crystal; system; method; remark; oxygen K-edge photoabsorption cross section at peak 1 of 3 [Mb]; maximum cross-section σ_max of O K-edge absorption peak 2 of 3 [Mb]; O K-edge XANES peak cross-section (peak 3 of 3) [Mb]
amorphous InGaZnO4 of low density (5.53 g/cm³); O atom (neighbours Ga at 1.84 Å (which has 4 O), Ga at 1.86 Å (4 O), Zn at 2.22 Å (5 O)), defect-free, quenched sample 1, 1 eV broadening, energy scale calibrated to ZnO's measured peak; LAK with a full core hole on r2SCAN geometries; "not checked against measurements; a learned potential made the glass"; 1.23; 0.58; 0.36